Simulation summary

With WC, we obtain for Ti2TaNbBi2 in #99 (1/1 superlattice) a calculated VBM–CBM gap of 0.0 eV.